DFT results

crystal; space group; theory; result
YFeRuP2; I-4m2; r2SCAN meta-GGA; mean interband ε2 from 800 to 2500 nm 24
CdGeIrO6; P-31c; HSE06 hybrid DFT; calculated band gap 1.65 eV